initially bare Rh(100), after adsorbing 3.5 Br per nm², reaction 1/2 Br2(g) → Br(surface), 1.15 nm² cell by r2SCAN+rVV10 (remark: this method missed its lab check; its electronic state is in doubt) => cumulative average reaction energy up to this coverage, starting from zero -2.77 eV, mean reaction energy between 0.9 nm⁻² and this coverage -2.75 eV
InP(110) slab, initially bare, with Cl surface coverage of 4.1 atoms per square nanometre, reaction 1/2 Cl2(g) → Cl(surface), 1.47 nm² surface cell by r2SCAN+rVV10 (remark: this method missed its lab check on metals; a rebuilt layer, which a real surface needn't reach) => mean reaction energy between 2.7 nm⁻² and this coverage -1.99 eV